Q: What does DFT-r2SCAN give for LiGdOSe (P4/nmm)?
A: The largest atomic moment is 6.85 μB, the magnetisation is 0.00 T and the lead of parallel spins over the best other order is -5 meV per magnetic atom.

Q: What does r2SCAN+U+rVV10 give for CrOBr (Pmmn) (remark: the magnetic order is undecided)?
A: The largest atomic moment is 2.47 μB, the magnetisation is 0.67 T and the lead of parallel spins over the best other order is 0.0 meV per magnetic atom.

Q: What does DFT-r2SCAN give for Tm5Pd2Tl (P4/mmm) (remark: 4f moments left out)?
A: The largest atomic moment is 0.29 μB, the magnetisation is 0.00 T, the size of the spin polarisation at Fermi level is 0.0 % and the lead of parallel spins over the best other order is -8 meV per magnetic atom.

Q: What does r2SCAN+rVV10 give for Eu2AsSe (P4/mmm)?
A: The largest atomic moment is 6.63 μB, the magnetisation is 1.38 T, the size of the spin polarisation at Fermi level is 92 % and the lead of parallel spins over the best other order is 5 meV per magnetic atom.

Task: estimate the DFT-r2SCAN result for Mn16Al26Pb5 (P4/mmm) (remark: the magnetic order is undecided).
Answer: largest atomic moment 3.12 μB, magnetisation 0.00 T, size of the spin polarisation at Fermi level 0.0 % and lead of parallel spins over the best other order -23 meV per magnetic atom

Task: estimate the DFT-r2SCAN result for ReMnRh3 (I4mm).
Answer: largest atomic moment 3.67 μB, magnetisation 0.00 T, size of the spin polarisation at Fermi level 0.0 % and lead of parallel spins over the best other order -231 meV per magnetic atom

Task: estimate the DFT-r2SCAN result for U2Co6Al19 (C2/m) (remark: the magnetic order is undecided).
Answer: largest atomic moment 2.36 μB, magnetisation 0.16 T and size of the spin polarisation at Fermi level 20 %

Task: estimate the DFT-r2SCAN result for cubic Laves phase SrIr2.
Answer: largest atomic moment 0.26 μB, magnetisation 0.10 T, size of the spin polarisation at Fermi level 4 % and lead of parallel spins over the best other order 6 meV per magnetic atom

Q: What does r2SCAN+rVV10 give for CaCoSi (P4/nmm)?
A: The largest atomic moment is 0.86 μB, the magnetisation is 0.00 T, the size of the spin polarisation at Fermi level is 0.0 % and the lead of parallel spins over the best other order is -26 meV per magnetic atom.

Task: estimate the DFT-r2SCAN result for EuCuSeF (P4/nmm) (remark: the magnetic order is undecided).
Answer: largest atomic moment 6.73 μB, magnetisation 1.15 T and lead of parallel spins over the best other order 0.0 meV per magnetic atom

Task: estimate the DFT-r2SCAN result for NpGa2Si (P4/mmm).
Answer: largest atomic moment 3.28 μB, magnetisation 0.00 T, size of the spin polarisation at Fermi level 0.0 % and lead of parallel spins over the best other order -81 meV per magnetic atom

Task: estimate the DFT-r2SCAN result for Hf5NiSb2 (I4/mcm).
Answer: largest atomic moment 0.51 μB, magnetisation 0.11 T, size of the spin polarisation at Fermi level 18 % and lead of parallel spins over the best other order 21 meV per magnetic atom